Simulation summary

Bi2TaNbO8 (Pm, #6) by DFT-PBEsol => formation energy -2.0 eV per atom
ZrSi2O6 (C2) by DFT-PBE => formation energy -2.9 eV per atom
Hf2SiMoN4 (P4mm, #99) by PET-OMat-S (machine-learned potential) => formation energy -0.9 eV per atom
SnGe4O5 (I4/mmm, #139) by MACE-MPA-0 (machine-learned potential) (remark: doubtful: it relaxed to a cell whose proportions differ from the given one's by over 8%) => formation energy -1.0 eV per atom